DFT results

Calculations on HfLaCa2As4 [P2/m, #10] with r2SCAN+rVV10 yield a shortest Hf–As distance of 2.75 Å, a shortest Ca–As distance of 2.91 Å and a shortest La–As distance of 2.97 Å.
With DFT (r2SCAN), we obtain for Ga3Ir4Ti [Pmma, #51] a shortest Ir–Ga distance of 2.60 Å and a shortest Ti–Ir distance of 2.66 Å.